Simulation summary

According to r2SCAN, Ba2Mn2S5 (space group C2/m, monoclinic) has a C46 of 2.9 GPa.
According to r2SCAN+rVV10, La4SiAs2Se (space group P2/m, monoclinic) has a C46 of 18.1 GPa.
At the r2SCAN level, CsRb2PdF5 (space group P4/mbm) shows a C11 of 42.5 GPa, a C12 of 17.4 GPa, a C13 of 22.3 GPa, a C33 of 51.5 GPa, a C44 of 14.1 GPa and a C66 of 15.5 GPa.
At the r2SCAN+rVV10 level, UBi (space group Pm-3m) shows a C11 of 110 GPa, a C12 of 57.8 GPa and a C44 of 30.3 GPa.
According to r2SCAN, Nb2VSb (space group Ama2) has a C44 of 120 GPa, a C55 of 67.8 GPa and a C66 of 68.3 GPa.
At the r2SCAN+rVV10 level, La6PS5 (space group C2/m, monoclinic) shows a C11 of 143 GPa, a C12 of 46.4 GPa, a C13 of 66.7 GPa, a C22 of 143 GPa, a C23 of 67.0 GPa and a C33 of 122 GPa.
According to r2SCAN, Pd3Au8 (space group C2/m, monoclinic) has a C44 of 51.4 GPa, a C55 of 31.1 GPa, a C66 of 46.7 GPa, a C15 of -14.7 GPa, a C25 of 0.0 GPa and a C35 of 12.7 GPa.
According to r2SCAN, TlZn(SO4)Cl (space group P2_1/c, monoclinic) has a C46 of -3.7 GPa.
According to r2SCAN, RhSi (space group Pnma) has a C11 of 446 GPa, a C12 of 125 GPa, a C13 of 152 GPa, a C22 of 242 GPa, a C23 of 176 GPa and a C33 of 385 GPa.
According to r2SCAN, TaNb2Ge2 (space group P4/mbm, tetragonal) has a C11 of 293 GPa, a C12 of 171 GPa, a C13 of 132 GPa, a C33 of 283 GPa, a C44 of 121 GPa and a C66 of 105 GPa.
According to r2SCAN, fergusonite LaNbO4 has a C46 of 8.8 GPa.
At the r2SCAN level, NiGe (space group C2/m, monoclinic) shows a C44 of 78.6 GPa, a C55 of 46.4 GPa, a C66 of 79.3 GPa, a C15 of -14.5 GPa, a C25 of 1.5 GPa and a C35 of -27.3 GPa.